Computed values

According to r²SCAN, H₂LiPd (P4/mmm) has a bulk modulus of 83 GPa.
According to HSE06, type-II clathrate germanium (spin polarisation off) has a computed least direct gap of 1.40 eV and a density of 4.60 g/cm³. Experimentally, Ge (cubic, Fd-3m) has a density of 5.323 g/cm³ (298 K).
At the HSE06 level, CuSbSeTe (P6₃mc) shows a computed least direct gap of 1.25 eV, a computed band gap with spin-orbit coupling of 0.82 eV, a density of 6.21 g/cm³ and an energy above competing phases of 37 meV/atom.
At the r²SCAN, of the electrons alone, at long wavelengths level, barium hexafluoroantimonate (P1̄) shows a birefringence of 0.022 and a refractive index of 1.489.
According to HSE06, AlMoO₄ (C2/m) has a computed least direct gap of 2.24 eV, a computed band gap with spin-orbit coupling of 2.16 eV, a density of 5.31 g/cm³ and an energy above competing phases of 23 meV/atom.
At the r²SCAN level, CuGeSiAsTe (P21/c) shows a density of 5.01 g/cm³, an energy above competing phases of 72 meV/atom, a cohesive energy of 3.55 eV/atom and a states at Fermi level of 0.12 per eV per atom.
At the r²SCAN level, the (112) surface of ScGaAl2O6 (Pna21) shows a surface energy of 1.5 J/m².
According to Boltzmann equation in r²SCAN+U, Cs3NiO2(O2) (P-1) (temperature: 300) has a mean width of the phonons, as a share of their frequency, at 300 K by the Boltzmann equation in r2SCAN+U of 6.28 % and a share of the lattice thermal conductivity that is tunnelling between modes at 300 K by the Boltzmann equation in r2SCAN+U of 12.91 %.
At the HSE06 level, As₃Ge₃Rb (Pnma) shows a computed least direct gap of 1.78 eV.
At the r²SCAN level, BeCu₂Se₄Si (I4̄2m) shows a net moment of 0.0 μB per atom.
At the r²SCAN level, palladium(II) oxychloride (I4₁/amd) shows a bulk modulus of 55 GPa.
According to r²SCAN+rVV10, Ge₃LiN₄ (Imm2) has a density of 4.54 g/cm³, an energy above competing phases of 140 meV/atom and a cohesive energy of 4.41 eV/atom.
At the r²SCAN level, Cu₃In₇ (Im3̄m) shows a volume of 21 Å³ per atom.
At the r²SCAN level, N₂NbZr (P6₃/mmc) shows a net moment of 0.0 μB per atom.
According to HSE06, F₂InNbO₂ (Pca2₁) has a computed band gap of 3.1 eV.
At the HSEsol level, Sb₂Se₂SrTe₈ (C222₁) shows an energy of formation of -0.3 eV per atom.
At the r²SCAN+U level, the (112̄0) surface plane of Ni₃O₁₄Y₄Zr (R3̄m) (spin polarisation off) shows a surface energy of 1.9 J/m².
At the PBEsol level, scandium monocarbide (P6̄m2) shows a net moment of 0.0 μB per atom.
According to r²SCAN, TcTi₃Zn (I4mm) has a shear modulus of 62 GPa and a Young's modulus of 163 GPa.
According to HSE06, OS₅Zr₃ (Cm) has a least vertical distance from the electrons' band to the next, near its edge, in HSE06, up to 5 eV of 0.39 eV and a limited density-of-states mass of the electrons in HSE06 of 0.95 mₑ.
According to r²SCAN, Cu₂Ga₈La (I4/mmm) has a density of 7.01 g/cm³, an energy above competing phases of 19 meV/atom, a cohesive energy of 3.45 eV/atom and a states at Fermi level of 0.26 per eV per atom.
According to r²SCAN with the coupling to phonons, Cs₂Fr₂Se (R3̄m) has a Sommerfeld coefficient γ in r2SCAN of 8.71 mJ/(mol K²).
According to PBEsol, CaRh₂Si₂ (I4/mmm) has a density of 6.15 g/cm³, an energy above competing phases of -101 meV/atom and a states at Fermi level of 0.30 per eV per atom.
According to r²SCAN, the (310) surface plane of CoHfTa (P4/mbm) (spin polarisation off) has a surface energy of 2.4 J/m².
At the r²SCAN level, the (001) surface of Ca3ReN3 (Cmcm) shows a work function of 2.8 eV.
At the Meep, on r²SCAN with the gap of HSE06 level, Mg₃N₆Sn₂Ti (Pmc2₁) shows a wire-grid extinction ratio at 193 nm of 36.4 dB and a wire-grid transmittance at 193 nm of 26 %.
According to r²SCAN, Al₉C₁₆Zr₁₀ (P6₃/mmc) has an energy above competing phases of 2 meV/atom and a cohesive energy of 6.73 eV/atom.
At the time-dependent r²SCAN level, β-silicon carbide shows a main peak of electron energy loss by TDDFT of 22.5 eV.
At the r²SCAN level, TaVC2 (R-3m) shows a largest atomic moment of 0.57 μB, a magnetisation of 0.00 T, a size of the spin polarisation at Fermi level of 0.00 % and a lead of parallel spins over the best other order of -11 meV per magnetic atom.
At the r²SCAN level, magnesium dimolybdate (Pa3̄) shows a net moment of 0.0 μB per atom.
At the r²SCAN level, Ba₃Cu₈Se₆Te₂Tl (P4/mmm) shows a shear modulus of 17 GPa and a Young's modulus of 47 GPa.
According to r²SCAN+rVV10, InGa4S5 (Pnnm) has a net moment of 0.0 μB per atom.